Calculated properties

La2Pd4ZnGe3 (P-4m2) / DFT (r2SCAN) / imaginary part of the dielectric constant due to interband transitions at 0.5 eV 89 / imaginary part of the dielectric constant due to interband transitions at 0.75 eV 46 / imaginary part of the dielectric constant due to interband transitions at 1 eV 24 / imaginary part of the dielectric constant due to interband transitions at 1.25 eV 19 / imaginary part of the dielectric constant due to interband transitions at 1.5 eV 17 / imaginary part of the dielectric constant due to interband transitions at 2 eV 13
monoclinic RbH2PO4 (P21/m) / DFT (r2SCAN) / n(O 2p) per atom summed over filled states 5.1 / centre of gravity of the occupied O 2p states with respect to the top of the valence band -2.73 eV